ZrNbCAs (P6_3mc) by PET-MAD-S 1.6 (machine-learned potential) -> energy relative to the P-3m1 order with 10% unlike pairs 14.11 meV/atom
LuHBrI (P-3m1), P-3m1 ordering, 15% unlike pairs by revPBE0 (remark: doubtful: it includes the strain energy of another functional's geometry) -> energy relative to the P-3m1 order with 10% unlike pairs 0.628 meV/atom